CAl4Cl6O [R3m] by HSE06+D3(BJ) => lowest optical-branch frequency at the BZ center (negative for an imaginary mode) -97.95 cm^-1
CaPbSeO6 [P312] by r2SCAN meta-GGA => lowest optical-branch frequency at the BZ center (negative for an imaginary mode) 74.20 cm^-1, average electronic part of the relative permittivity 3.950, static refractive index n(0) averaged over directions 1.987, optical anisotropy Δn (ne − no) -0.311
monoclinic Al₂Se₅ [No. 12], uniaxial strain ∥ [010]: -2% by rVV10 => lowest optical-branch frequency at the BZ center (negative for an imaginary mode) 32.78 cm^-1
Hg6MgS2Se5 [R3m] by r2SCAN meta-GGA => lowest optical-branch frequency at the BZ center (negative for an imaginary mode) 13.86 cm^-1
YbCd2Sb2 [P-3m1] by DFT (PBEsol) => lowest optical-branch frequency at the BZ center (negative for an imaginary mode) 50.01 cm^-1
tetragonal ZnFeY₂C [No. 123], uniaxial strain ∥ [110]: +3.6% by r2SCAN meta-GGA => lowest optical-branch frequency at the BZ center (negative for an imaginary mode) 42.37 cm^-1
trigonal InZnRbBr₆ [No. 149] by HSE06 hybrid DFT => lowest optical-branch frequency at the BZ center (negative for an imaginary mode) 43.43 cm^-1
rhombohedral AgSbF₆ [No. 148], at 6 GPa by PET-MAD-S 1.6 (machine-learned potential) => lowest optical-branch frequency at the BZ center (negative for an imaginary mode) 74.20 cm^-1